First-principles data

Crystal, Case, Theory, Net p spin on the atom (in its PAW sphere) [electrons]
m-ZrO2, "nearest-neighbor Ti_Zr–La_Zr pair, charge -2, spin 1/2, about C1 symmetry, nucleus: O with 1 Ti at 1.92 Å, 1 Zr at 2.05 Å and 1 La at 2.27 Å, 1.92 Å from the atom with the most spin", hybrid DFT (HSE06), -0.003